Relaxed structures from a DFT study of the aqueous cleavage of the Sc-N bond of ScCl2(H2O)-NHSc(OH)2(H2O) (a cluster model of ScN) by HCl; 3 further explicit waters, its parts already together

They can include metastable forms and fragments. Learned potentials proposed many of the starting structures.

The reactants' complex (3 Cl, 14 H, 1 N, 7 O and 2 Sc atoms, singlet), relaxed in B3LYP-D4 in a continuum of water:
27
pbc="F F F"
O 2.139 -0.94 -0.048
Sc 1.008 0.901 -0.463
O 2.326 2.164 0.117
O -0.476 2.347 -1.185
N -0.146 0.634 1.397
Sc -0.77 -1.372 1.948
O -0.041 -2.411 0.431
Cl 1.059 -1.495 3.573
Cl -2.305 -2.768 3.284
Cl -3.138 0.832 -1.57
O -2.68 -0.685 1.076
O -0.327 -0.57 -1.53
O 1.902 0.917 -2.522
H 1.51 -1.688 0.152
H 3.08 2.704 -0.148
H -0.551 3.196 -0.721
H -1.402 2.006 -1.305
H -0.957 1.257 1.327
H -0.107 -3.372 0.334
H 2.784 -0.917 0.677
H -1.254 -0.257 -1.649
H -3.455 -1.26 1.172
H -2.808 -0.173 0.235
H -0.382 -1.39 -0.975
H 0.428 1.02 2.153
H 1.723 0.177 -3.124
H 2.839 1.143 -2.638

The products' complex (3 Cl, 14 H, 1 N, 7 O and 2 Sc atoms, singlet), relaxed in B3LYP-D4 in a continuum of water:
27
pbc="F F F"
O -2.475 -0.15 -3.244
Sc -1.315 -0.399 -1.688
O -2.029 -0.267 0.185
O 0.667 -0.757 -1.834
N -1.669 -2.669 -1.661
Sc 1.706 0.916 1.823
O 2.126 0.436 -0.187
Cl 3.669 2.379 1.792
Cl 0.069 2.73 1.276
Cl 2.83 -1.01 2.866
O 0.011 -0.404 1.7
O 1.183 1.461 3.915
O -0.875 1.778 -1.561
H -2.475 -0.649 -4.072
H -2.675 0.392 0.476
H 1.744 1.165 4.65
H 1.039 -1.616 -2.079
H -2.662 -2.899 -1.561
H 2.818 0.903 -0.678
H 1.525 -0.08 -0.878
H 0.876 2.353 4.145
H 0.156 -1.35 1.853
H -0.837 -0.316 1.117
H -1.185 -3.131 -0.886
H -1.35 -3.131 -2.518
H -0.531 2.11 -0.699
H -0.343 2.207 -2.25

An intermediate (3 Cl, 14 H, 1 N, 7 O and 2 Sc atoms, singlet), relaxed in B3LYP-D4 in a continuum of water:
27
pbc="F F F"
O 3.289 0.971 -1.069
Sc 1.052 0.801 -0.961
O 1.075 1.889 -2.57
O 1.726 -0.193 0.882
N -1.089 0.469 -0.808
Sc -1.896 -0.769 0.802
O -0.245 -1.501 1.75
Cl -1.578 -2.735 -0.815
Cl -4.28 -0.368 0.102
Cl -1.698 1.31 2.252
O -2.984 -1.969 2.375
O 1.067 -1.255 -1.763
O 0.69 2.442 0.479
H 3.754 1.257 -1.871
H 1.81 2.321 -3.026
H 0.955 -0.744 1.304
H 2.1 0.358 1.586
H -1.423 0.064 -1.687
H -0.059 -2.435 1.577
H 3.893 0.382 -0.59
H 1.173 -1.362 -2.722
H -3.925 -1.823 2.559
H -2.558 -2.18 3.221
H 0.289 -1.811 -1.511
H -1.546 1.383 -0.742
H -0.005 2.201 1.139
H 0.415 3.296 0.107

An intermediate (3 Cl, 14 H, 1 N, 7 O and 2 Sc atoms, singlet), relaxed in B3LYP-D4 in a continuum of water:
27
pbc="F F F"
O 1.818 0.279 0.882
Sc 0.318 1.069 -0.176
O 0.957 3.231 0.061
O 1.75 1.234 -1.92
N -0.48 -0.836 -0.862
Sc -0.896 -2.586 0.429
O 1.011 -2.101 1.444
Cl -3.066 -2.937 -0.713
Cl 0.434 -4.104 -1.009
Cl -1.336 -4.236 2.266
O -1.751 -1.108 1.796
O -1.009 2.07 -1.718
O -1.004 1.295 1.316
H 2.754 0.326 0.642
H 1.797 3.512 -0.336
H 2.471 0.588 -1.982
H 1.39 1.319 -2.817
H 0.155 -1.201 -1.58
H 1.404 -1.182 1.238
H 1.727 -2.742 1.324
H 0.943 3.615 0.953
H -1.737 -1.3 2.745
H -1.492 -0.125 1.671
H -1.19 3.018 -1.614
H -1.36 -0.667 -1.36
H -1.855 1.662 -1.959
H -1.753 1.906 1.281

A reactant or product on its own (3 Cl, 2 H, 1 O and 1 Sc atoms, singlet), relaxed in B3LYP-D4 in a continuum of water:
7
pbc="F F F"
O -0.428 -1.262 0.361
Sc 0.23 0.651 -0.188
Cl 1.769 1.461 1.382
Cl 1.274 0.588 -2.285
Cl -1.598 2.107 -0.328
H -0.033 -1.829 1.046
H -1.215 -1.716 0.012
